Within PBEsol, ZrNiSi2 [Pmn21, orthorhombic] (-1.5% biaxial strain parallel to (010), zero out-of-plane strain) is found to have an average DOS within approximately ±0.2 eV of the Fermi level of 0.287 states/eV per atom, a strain energy Es of 8.261 meV per atom and a direction-averaged in-plane stress σip (positive for tension) of -6.368 GPa.

Within SevenNet-l3i5+D3(BJ) (machine-learned potential), Mg2TiSiO6 [R3, rhombohedral] is found to have a C44 of 81.64 GPa, a Hill-averaged Poisson ratio of 0.287, a polycrystalline P-wave velocity of 9.023 km/s, a transverse sound velocity vt of the polycrystalline aggregate of 4.929 km/s and a θD from the mean sound velocity of 770.8 K.

Within SCAN, LaYAl2O6 [Pm, monoclinic] (remark: doubtful: it includes the strain energy of another functional's geometry) is found to have a formation energy of -3.42 eV/atom.

Within WC, Fe5CoNi2B8 [Pm, monoclinic] is found to have a net magnetization of 0.23 μB/atom.

Within PBE, a 2D form of MoSTe (under an in-plane biaxial strain of -1%) is found to have a lowest zone-center optical phonon frequency (negative if imaginary) of 157.5 cm⁻¹.

Within PBEsol, MnCuAsBr [P3m1, trigonal] (at p = 4 GPa) is found to have a calculated energy band gap of 0.00 eV.

Al2B4N5Sb [Cm, monoclinic] was studied in r2SCAN (remark: doubtful: it includes the strain energy of another functional's geometry), where its formation energy equals -0.74 eV/atom.

B2 PdCu [Pm-3m, cubic] was studied in LDA (remark: doubtful: the average over energy may be far from the value at the Fermi level itself, and can even change the other way), where its average DOS within approximately ±0.2 eV of the Fermi level equals 0.962 states/eV per atom.